Relaxed structures from a DFT study of interstitial Pt at the Lomer edge dislocation in Si (Fd-3m)

They can include metastable forms and reference structures, such as a clean host or a free molecule. Learned potentials proposed many of the starting structures, and made any amorphous part.

The defect in the dipole's cell (PtSi560), relaxed in r2SCAN:
561
Lattice="19.118 -19.3038 -1.9265 19.1181 19.3038 1.9234 0 0 15.3992" pbc="T T T"
Si 19.206 -17.245 0
Si 21.221 -15.862 0.001
Si 17.4 -15.834 0.002
Si 15.89 -11.683 -0.002
Si 19.627 -11.737 0.001
Si 23.465 -11.734 0.007
Si 12.124 -11.56 -0.002
Si 25.443 -10.373 0.013
Si 10.193 -10.295 -0.002
Si 14.047 -10.296 -0.001
Si 17.779 -10.321 0
Si 21.549 -10.343 0.003
Si 8.273 -6.476 0
Si 12.11 -6.475 -0.001
Si 15.817 -6.313 0.001
Si 19.517 -6.195 0.002
Si 23.385 -6.164 0.011
Si 31.338 -6.092 0.037
Si 27.367 -6.005 -0.022
Si 10.191 -5.24 0
Si 6.492 -5.025 0
Si 13.89 -5.025 0
Si 17.563 -4.815 0
Si 21.375 -4.801 0.001
Si 25.262 -4.719 -0.007
Si 33.37 -4.75 0.003
Si 29.419 -4.633 0.035
Si 8.998 -1.245 0
Si 11.377 -1.246 0.001
Si 5.414 -0.764 0.001
Si 14.958 -0.762 0.001
Si 1.55 -0.708 0.001
Si 18.82 -0.702 0.004
Si 35.921 -0.665 -0.001
Si 22.673 -0.643 0.01
Si 26.615 -0.523 0.016
Si 32.007 -0.519 0.014
Si 18.857 -18.59 1.925
Si 17.585 -14.479 1.925
Si 21.396 -14.494 1.928
Si 19.534 -13.102 1.926
Si 23.395 -13.133 1.931
Si 15.824 -12.995 1.924
Si 10.193 -9.015 1.924
Si 14.046 -9.013 1.924
Si 17.777 -8.987 1.926
Si 21.546 -8.954 1.928
Si 25.451 -8.923 1.928
Si 29.312 -8.922 1.926
Si 8.262 -7.75 1.924
Si 12.123 -7.749 1.924
Si 15.888 -7.625 1.925
Si 19.619 -7.563 1.926
Si 23.462 -7.568 1.931
Si 27.377 -7.462 1.915
Si 10.19 -3.994 1.925
Si 6.583 -3.724 1.925
Si 13.799 -3.724 1.925
Si 17.377 -3.459 1.925
Si 21.2 -3.432 1.926
Si 25.146 -3.336 1.923
Si 33.481 -3.344 1.923
Si 29.338 -3.111 1.91
Si 8.502 -2.478 1.925
Si 11.878 -2.479 1.925
Si 4.989 -2.098 1.926
Si 15.391 -2.096 1.924
Si 19.183 -2.049 1.925
Si 23.037 -2.012 1.921
Si 35.582 -2.019 1.923
Si 27.052 -1.904 1.909
Si 31.59 -1.892 1.919
Si 7.938 1.897 1.927
Si 12.44 1.897 1.927
Si 3.942 2.024 1.927
Si 16.437 2.025 1.927
Si 20.289 2.065 1.929
Si 24.084 2.109 1.923
Si 34.536 2.111 1.927
Si 27.621 2.472 1.915
Si 30.999 2.472 1.916
Si 10.189 3.114 1.928
Si 6.045 3.347 1.927
Si 14.334 3.344 1.927
Si 18.277 3.442 1.927
Si 22.101 3.468 1.924
Si 25.697 3.717 1.918
Si 32.922 3.718 1.92
Si 29.309 3.987 1.918
Si 8.256 7.484 1.932
Si 12.132 7.48 1.929
Si 16.042 7.562 1.926
Si 19.878 7.563 1.923
Si 23.613 7.621 1.922
Si 27.38 7.744 1.921
Si 10.196 8.922 1.934
Si 14.066 8.922 1.929
Si 17.957 8.955 1.924
Si 21.725 8.982 1.923
Si 25.457 9.007 1.922
Si 23.685 12.99 1.923
Si 16.135 13.128 1.926
Si 19.989 13.105 1.924
Si 18.13 14.495 1.925
Si 21.937 14.487 1.924
Si 17.397 -15.836 3.847
Si 15.89 -11.684 3.85
Si 12.124 -11.561 3.848
Si 10.193 -10.296 3.848
Si 14.047 -10.297 3.849
Si 8.273 -6.475 3.849
Si 12.112 -6.474 3.849
Si 15.821 -6.312 3.849
Si 19.524 -6.194 3.85
Si 27.352 -6.024 3.847
Si 31.285 -6.039 3.848
Si 10.192 -5.239 3.849
Si 6.491 -5.025 3.85
Si 13.894 -5.025 3.849
Si 17.571 -4.816 3.849
Si 21.387 -4.804 3.85
Si 25.283 -4.734 3.848
Si 33.346 -4.742 3.847
Si 29.321 -4.568 3.838
Si 9 -1.245 3.85
Si 14.968 -0.764 3.85
Si 22.712 -0.663 3.847
Si 35.913 -0.665 3.847
Si 26.664 -0.548 3.836
Si 31.974 -0.54 3.843
Si 16.774 0.67 3.85
Si 20.648 0.713 3.847
Si 24.523 0.766 3.839
Si 34.107 0.771 3.845
Si 28.121 1.241 3.841
Si 30.505 1.241 3.844
Si 21.922 4.821 3.847
Si 25.608 5.019 3.844
Si 33.014 5.02 3.845
Si 29.311 5.233 3.844
Si 19.971 6.197 3.848
Si 23.68 6.307 3.846
Si 27.391 6.468 3.845
Si 31.231 6.468 3.845
Si 17.963 10.344 3.849
Si 21.728 10.317 3.848
Si 25.458 10.291 3.847
Si 19.886 11.739 3.849
Si 23.616 11.679 3.848
Si 22.123 15.843 3.849
Si 18.302 15.867 3.849
Si 20.316 17.252 3.849
Si 19.204 -17.246 3.85
Si 21.22 -15.863 3.852
Si 19.629 -11.737 3.852
Si 23.471 -11.725 3.853
Si 25.451 -10.357 3.854
Si 17.779 -10.322 3.851
Si 21.55 -10.342 3.853
Si 23.392 -6.162 3.853
Si 11.381 -1.246 3.85
Si 5.413 -0.765 3.851
Si 1.546 -0.708 3.851
Si 18.839 -0.707 3.85
Si 7.546 0.546 3.851
Si 12.834 0.546 3.85
Si 3.607 0.67 3.852
Si 10.191 4.574 3.853
Si 6.169 4.744 3.853
Si 14.214 4.74 3.852
Si 18.107 4.809 3.851
Si 8.23 6.038 3.856
Si 12.153 6.035 3.854
Si 16.108 6.164 3.852
Si 14.08 10.344 3.862
Si 16.048 11.728 3.852
Si 12.162 11.782 3.875
Si 18.856 -18.591 5.774
Si 17.583 -14.482 5.773
Si 21.399 -14.49 5.777
Si 19.534 -13.103 5.776
Si 23.4 -13.125 5.779
Si 15.823 -12.998 5.775
Si 10.193 -9.015 5.773
Si 14.047 -9.012 5.773
Si 17.779 -8.985 5.775
Si 21.55 -8.95 5.777
Si 25.452 -8.921 5.781
Si 29.313 -8.918 5.777
Si 8.262 -7.75 5.774
Si 12.123 -7.749 5.773
Si 15.889 -7.624 5.774
Si 19.623 -7.561 5.775
Si 23.467 -7.562 5.78
Si 27.379 -7.467 5.78
Si 10.191 -3.994 5.774
Si 6.583 -3.723 5.774
Si 13.801 -3.724 5.774
Si 17.382 -3.459 5.774
Si 21.208 -3.433 5.774
Si 25.158 -3.334 5.77
Si 33.473 -3.342 5.77
Si 29.323 -3.103 5.758
Si 8.504 -2.478 5.774
Si 11.88 -2.479 5.775
Si 4.988 -2.098 5.775
Si 15.395 -2.098 5.774
Si 19.19 -2.052 5.774
Si 23.047 -2.015 5.771
Si 35.577 -2.019 5.771
Si 27.057 -1.891 5.766
Si 31.581 -1.89 5.765
Si 7.938 1.897 5.777
Si 12.442 1.895 5.776
Si 3.941 2.024 5.777
Si 16.443 2.022 5.774
Si 20.301 2.056 5.77
Si 24.1 2.099 5.764
Si 34.531 2.107 5.767
Si 27.623 2.473 5.769
Si 31.001 2.474 5.77
Si 10.19 3.112 5.777
Si 6.045 3.346 5.778
Si 14.337 3.342 5.776
Si 18.286 3.435 5.771
Si 22.112 3.461 5.768
Si 25.701 3.719 5.769
Si 32.923 3.719 5.771
Si 29.311 3.988 5.769
Si 8.256 7.489 5.779
Si 12.129 7.485 5.777
Si 16.043 7.561 5.779
Si 19.877 7.566 5.769
Si 23.615 7.621 5.77
Si 27.381 7.743 5.77
Si 10.192 8.933 5.779
Si 14.067 8.92 5.783
Si 17.956 8.956 5.773
Si 21.726 8.982 5.772
Si 25.458 9.007 5.771
Si 23.683 12.991 5.772
Si 16.119 13.134 5.774
Si 19.981 13.107 5.773
Si 18.119 14.496 5.773
Si 21.932 14.487 5.773
Si 19.204 -17.246 7.698
Si 21.22 -15.862 7.7
Si 17.397 -15.836 7.697
Si 15.891 -11.684 7.699
Si 19.63 -11.736 7.701
Si 23.474 -11.72 7.705
Si 12.124 -11.561 7.697
Si 10.193 -10.296 7.697
Si 14.047 -10.297 7.698
Si 17.78 -10.321 7.699
Si 21.551 -10.339 7.702
Si 25.455 -10.35 7.711
Si 8.273 -6.475 7.699
Si 12.112 -6.474 7.698
Si 15.821 -6.312 7.699
Si 19.525 -6.193 7.699
Si 23.394 -6.158 7.704
Si 27.358 -6.003 7.699
Si 31.29 -6.04 7.697
Si 10.192 -5.239 7.699
Si 6.491 -5.025 7.699
Si 13.894 -5.025 7.699
Si 17.571 -4.815 7.699
Si 21.388 -4.803 7.701
Si 25.282 -4.725 7.698
Si 33.351 -4.743 7.693
Si 29.335 -4.557 7.682
Si 9.001 -1.245 7.699
Si 11.381 -1.246 7.699
Si 5.413 -0.765 7.7
Si 14.967 -0.765 7.698
Si 1.547 -0.708 7.699
Si 18.838 -0.708 7.698
Si 22.707 -0.658 7.691
Si 35.914 -0.665 7.695
Si 26.66 -0.548 7.697
Si 31.988 -0.527 7.68
Si 7.546 0.546 7.701
Si 12.834 0.546 7.7
Si 3.608 0.67 7.701
Si 16.774 0.669 7.699
Si 20.644 0.716 7.695
Si 24.519 0.77 7.689
Si 34.114 0.777 7.689
Si 28.118 1.24 7.696
Si 30.503 1.241 7.696
Si 10.189 4.575 7.702
Si 6.17 4.746 7.702
Si 14.212 4.741 7.7
Si 18.11 4.803 7.694
Si 21.915 4.829 7.683
Si 25.608 5.022 7.693
Si 33.013 5.017 7.699
Si 29.312 5.233 7.695
Si 8.229 6.042 7.704
Si 12.15 6.038 7.702
Si 16.113 6.156 7.696
Si 19.968 6.201 7.691
Si 23.68 6.308 7.694
Si 27.392 6.469 7.694
Si 31.232 6.468 7.696
Si 17.96 10.345 7.697
Si 21.726 10.317 7.696
Si 25.458 10.291 7.696
Si 14.065 10.365 7.698
Si 16.044 11.731 7.697
Si 19.883 11.739 7.697
Si 23.615 11.679 7.697
Si 12.139 11.82 7.699
Si 22.121 15.843 7.698
Si 18.299 15.868 7.698
Si 20.314 17.252 7.698
Si 18.859 -18.59 9.623
Si 17.583 -14.482 9.623
Si 21.398 -14.491 9.625
Si 19.533 -13.103 9.625
Si 23.397 -13.129 9.626
Si 15.824 -12.996 9.624
Si 10.193 -9.016 9.622
Si 14.047 -9.013 9.622
Si 17.779 -8.986 9.623
Si 21.551 -8.948 9.627
Si 25.462 -8.905 9.639
Si 29.315 -8.915 9.631
Si 8.262 -7.75 9.623
Si 12.123 -7.75 9.623
Si 15.889 -7.625 9.623
Si 19.621 -7.562 9.623
Si 23.469 -7.557 9.632
Si 27.389 -7.428 9.636
Si 10.19 -3.994 9.624
Si 6.583 -3.724 9.623
Si 13.798 -3.724 9.623
Si 17.377 -3.459 9.623
Si 21.201 -3.431 9.624
Si 25.142 -3.318 9.615
Si 33.487 -3.348 9.617
Si 29.387 -3.073 9.585
Si 8.503 -2.479 9.623
Si 11.878 -2.479 9.625
Si 4.99 -2.098 9.625
Si 15.39 -2.096 9.624
Si 19.182 -2.049 9.624
Si 23.031 -2.004 9.617
Si 35.585 -2.02 9.62
Si 27.048 -1.887 9.638
Si 31.615 -1.876 9.596
Si 7.938 1.897 9.625
Si 12.438 1.897 9.624
Si 3.941 2.024 9.626
Si 16.435 2.024 9.621
Si 20.287 2.063 9.616
Si 24.06 2.134 9.588
Si 34.532 2.108 9.616
Si 27.618 2.475 9.622
Si 30.993 2.468 9.628
Si 10.188 3.113 9.625
Si 6.044 3.347 9.626
Si 14.332 3.344 9.624
Si 18.276 3.439 9.621
Si 22.086 3.484 9.607
Si 25.694 3.721 9.617
Si 32.917 3.714 9.624
Si 29.308 3.989 9.621
Si 8.256 7.491 9.629
Si 12.128 7.487 9.626
Si 16.046 7.556 9.616
Si 19.879 7.562 9.619
Si 23.614 7.62 9.619
Si 27.38 7.743 9.62
Si 10.189 8.937 9.629
Si 14.072 8.914 9.611
Si 17.958 8.953 9.62
Si 21.726 8.981 9.62
Si 25.457 9.006 9.62
Si 23.683 12.991 9.621
Si 16.122 13.133 9.621
Si 19.983 13.106 9.622
Si 18.121 14.496 9.622
Si 21.933 14.486 9.623
Si 29.58 -4.575 11.449
Si 19.204 -17.246 11.549
Si 21.219 -15.863 11.549
Si 17.396 -15.837 11.548
Si 15.891 -11.683 11.548
Si 19.629 -11.736 11.549
Si 23.471 -11.726 11.55
Si 12.125 -11.56 11.547
Si 10.193 -10.296 11.547
Si 14.047 -10.296 11.548
Si 17.78 -10.32 11.549
Si 8.273 -6.476 11.548
Si 12.11 -6.475 11.548
Si 15.817 -6.313 11.547
Si 19.516 -6.196 11.547
Si 31.369 -6.138 11.519
Si 10.191 -5.24 11.548
Si 6.493 -5.025 11.548
Si 13.89 -5.025 11.548
Si 17.563 -4.814 11.549
Si 33.375 -4.755 11.54
Si 8.997 -1.246 11.548
Si 11.377 -1.246 11.549
Si 5.414 -0.765 11.55
Si 14.957 -0.762 11.547
Si 1.549 -0.708 11.549
Si 18.816 -0.703 11.545
Si 35.919 -0.666 11.545
Si 22.666 -0.641 11.533
Si 26.533 -0.464 11.492
Si 31.996 -0.527 11.526
Si 12.827 0.547 11.549
Si 16.761 0.673 11.547
Si 20.618 0.725 11.541
Si 24.449 0.827 11.509
Si 34.118 0.777 11.54
Si 30.488 1.224 11.55
Si 14.212 4.741 11.549
Si 18.106 4.808 11.547
Si 21.918 4.824 11.543
Si 25.604 5.022 11.543
Si 33.014 5.019 11.546
Si 29.31 5.235 11.545
Si 12.153 6.037 11.549
Si 16.108 6.164 11.547
Si 19.969 6.199 11.546
Si 23.677 6.309 11.545
Si 27.389 6.469 11.545
Si 31.231 6.469 11.546
Si 14.088 10.336 11.53
Si 17.966 10.342 11.545
Si 21.729 10.316 11.545
Si 25.458 10.29 11.545
Si 16.052 11.726 11.543
Si 19.887 11.738 11.546
Si 23.617 11.678 11.546
Si 12.173 11.769 11.519
Si 22.124 15.843 11.548
Si 18.305 15.867 11.547
Si 20.318 17.252 11.547
Si 25.451 -10.36 11.554
Si 21.551 -10.34 11.551
Si 23.379 -6.165 11.565
Si 27.346 -6.034 11.618
Si 21.372 -4.799 11.553
Si 25.231 -4.681 11.561
Si 7.545 0.547 11.55
Si 3.609 0.671 11.55
Si 28.096 1.238 11.55
Si 10.19 4.575 11.551
Si 6.17 4.746 11.551
Si 8.231 6.041 11.552
Pt 27.639 -3.777 12.614
Si 26.672 -1.768 13.426
Si 18.861 -18.59 13.474
Si 17.583 -14.482 13.473
Si 21.398 -14.492 13.474
Si 19.533 -13.103 13.474
Si 23.397 -13.13 13.476
Si 15.823 -12.996 13.472
Si 10.193 -9.015 13.472
Si 14.046 -9.012 13.473
Si 17.778 -8.985 13.474
Si 21.546 -8.952 13.477
Si 25.44 -8.945 13.491
Si 29.316 -8.939 13.481
Si 8.262 -7.75 13.473
Si 12.123 -7.749 13.473
Si 15.888 -7.624 13.474
Si 19.62 -7.56 13.475
Si 23.465 -7.568 13.488
Si 27.368 -7.509 13.499
Si 10.183 -3.995 13.474
Si 6.583 -3.725 13.474
Si 13.783 -3.726 13.474
Si 17.339 -3.461 13.474
Si 21.109 -3.436 13.476
Si 33.538 -3.359 13.471
Si 24.92 -3.301 13.497
Si 29.794 -3.339 13.469
Si 8.499 -2.477 13.474
Si 11.867 -2.479 13.474
Si 4.992 -2.097 13.475
Si 15.366 -2.095 13.474
Si 19.127 -2.045 13.475
Si 22.885 -1.983 13.474
Si 35.614 -2.023 13.472
Si 31.713 -1.854 13.477
Si 7.938 1.897 13.475
Si 12.438 1.897 13.475
Si 3.941 2.024 13.476
Si 16.436 2.025 13.474
Si 20.289 2.063 13.472
Si 24.078 2.117 13.469
Si 34.53 2.106 13.471
Si 27.615 2.48 13.471
Si 30.993 2.469 13.467
Si 10.188 3.114 13.476
Si 6.045 3.347 13.476
Si 14.333 3.344 13.475
Si 18.277 3.44 13.473
Si 22.097 3.472 13.472
Si 25.692 3.723 13.47
Si 32.918 3.715 13.469
Si 29.309 3.989 13.47
Si 8.257 7.488 13.478
Si 12.132 7.482 13.474
Si 16.041 7.563 13.473
Si 19.878 7.563 13.472
Si 23.613 7.621 13.471
Si 27.379 7.743 13.47
Si 10.196 8.928 13.476
Si 14.065 8.924 13.471
Si 17.957 8.954 13.472
Si 21.725 8.982 13.471
Si 25.457 9.007 13.471
Si 23.687 12.99 13.471
Si 16.142 13.127 13.469
Si 19.992 13.104 13.471
Si 18.135 14.495 13.471
Si 21.939 14.486 13.472
Si 7.545 0.547 15.401
Si 12.829 0.548 15.401
Si 3.609 0.671 15.401
Si 16.763 0.673 15.4
Si 20.623 0.728 15.405
Si 24.491 0.782 15.398
Si 34.124 0.782 15.405
Si 28.113 1.235 15.388
Si 30.501 1.233 15.392
Si 10.19 4.574 15.401
Si 6.17 4.744 15.401
Si 14.213 4.741 15.4
Si 18.106 4.808 15.399
Si 21.918 4.823 15.398
Si 25.605 5.022 15.396
Si 33.014 5.019 15.394
Si 29.311 5.235 15.394
Si 8.23 6.04 15.403
Si 12.153 6.036 15.401
Si 16.108 6.164 15.399
Si 19.969 6.199 15.398
Si 23.677 6.309 15.396
Si 27.39 6.469 15.395
Si 31.232 6.469 15.395
Si 17.963 10.343 15.398
Si 21.728 10.317 15.397
Si 25.458 10.29 15.396
Si 14.074 10.35 15.401
Si 16.048 11.729 15.398
Si 19.886 11.739 15.397
Si 23.616 11.679 15.397
Si 12.15 11.79 15.415
Si 22.131 15.842 15.398
Si 18.325 15.863 15.398
Si 20.328 17.252 15.398
